DFT results

[LDA] TiNbGeC [P63mc]: mean atomic volume = 13.4 Å3/atom
[PBEsol] ordered Ga0.5Al0.5P [R3m]: electron effective mass m* = 0.25 m0
[PBEsol] Hf4PtPd [P4/mmm], [001] axis strained by +2.4%, remaining dimensions unchanged: density of states within about 0.2 eV of the Fermi energy = 0.577 states/eV per atom, longitudinal stress in uniaxial tension (+) or compression (−) = 4.082 GPa
[HSE06] D022 VNi3 [I4/mmm], -0.75% biaxial strain in the (001) plane: calculated E_gap = 0.00 eV